| formula | functional | remark | electronic reaction energy ΔEr [eV] | Gibbs reaction energy at 200 °C, all gases at 1 bar each [eV] | Gibbs reaction energy at 300 °C, all gases at 1 bar each [eV] | Gibbs reaction energy at 400 °C, all gases at 1 bar each [eV] |
|---|---|---|---|---|---|---|
| Mo(C6H6)2/N2H4 process for Mo, Mo(C6H6)2(g) + 18 N2H4(g) → Mo(s) + 12 HCN(g) + 24 NH3(g) | r²SCAN+rVV10//rev-vdW-DF2 | this method missed its lab check, putting depositions too far uphill | -9.86 | -24.60 | -27.28 | -29.98 |
| reaction Rh(CH2CHCHCH2)Cp(g) + 47/6 O3(g) → Rh(s) + 9 CO2(g) + 11/2 H2O(g) | rev-vdW-DF2 | this method missed its lab check, putting depositions too far uphill | -60.32 | -63.64 | -64.41 | -65.17 |
| reaction Ru(CO)4(g) + Al(CH3)3(g) → RuAl(s) + 3/2 C2H6(g) + 4 CO(g) | optB88-vdW//rev-vdW-DF2 | this method missed its lab check, putting depositions too far uphill | -0.10 | -2.04 | -2.42 | -2.80 |
| reaction 13 Al(CH3CH(CH2)CH3)3(g) + 3 TiI4(g) → Ti3Al(s) + 12 Al(CH3CH(CH2)CH3)2I(g) + 15/2 CH3CH(CH3)CH3(g) + 15/2 CH3C(CH2)CH3(g) | RPBE//rev-vdW-DF2 | this method missed its lab check, putting depositions too far uphill | -4.06 | -13.02 | -14.80 | -16.57 |
| the reaction NiCl2(g) + 3 SiH2I2(g) → NiSi(s) + 1/2 SiCl4(g) + 3/2 SiI4(g) + 3 H2(g) | optB88-vdW//rev-vdW-DF2 | this method missed its lab check, putting depositions too far uphill | -3.94 | -3.93 | -3.92 | -3.91 |
| reaction Sc(N(CH3)2)3(g) + SiH2Cl2(g) → ScSi(s) + 3 CH3NCH2(g) + 3/2 H2(g) + 2 HCl(g) | rev-vdW-DF2 | this method missed its lab check, putting depositions too far uphill | 4.20 | 0.83 | 0.24 | -0.36 |
| reaction Ti(CH3)2Cp2(g) + Si2H6(g) → TiSi2(s) + 4 CH3CCH(g) + 3 H2(g) | r²SCAN+rVV10//rev-vdW-DF2 | this method missed its lab check, putting depositions too far uphill | 6.34 | 2.39 | 1.64 | 0.90 |
| reaction NiCp(NO)(g) + 4 N2O(g) → Ni(s) + 5 CO(g) + 5/2 H2(g) + 9/2 N2(g) | optB88-vdW//rev-vdW-DF2 | this method missed its lab check, putting depositions too far uphill | -6.18 | -12.10 | -13.14 | -14.19 |